Simulation summary

- GaIn$_{3}$Se$_{3}$S, ultrathin sheet, strained -1.5% along both in-plane axes: LDA (remark: doubtful) conduction band minimum below the vacuum level 4.68 eV
- IrSi (Pm-3m): GGA-PBE electronic DOS in a window of about ±0.2 eV centered on the Fermi energy 1.159 states/eV per atom, ⟨v$_{F}$⟩ 3.272 10⁵ m/s